| Compound | Symmetry | Theory | Theoretical VBM–CBM gap [eV] |
|---|---|---|---|
| NaInSb3As | Pnma, orthorhombic | HSE06 | 0.7 |